An O atom (bonded to 1 In and 2 Ga; 3.11 Å from the defect) (the higher in shift of 2 such) at an O vacancy holding one H (charge -1; as H on metal; the missing O was bonded to 3 In and 1 Zn; nearest metals Zn at 1.6 Å, In at 1.9 Å, In at 2.4 Å, In at 2.4 Å and Ga at 3.5 Å) in amorphous InGaZnO4 was studied in r²SCAN (remark: not checked against measurements; a learned potential made the glass; metals trap two of the electrons, and in HSE06 such forms are almost never as stable as charge +1; without the cell's charged background, about 0.2 eV higher per unit of positive charge; with the core hole its sign may differ), where its initial-state O 1s binding-energy shift (relative to its element's mean in the defect-free film) equals 0.45 eV and its initial-state O 1s binding-energy shift (relative to the same atom without the defect) equals -0.01 eV.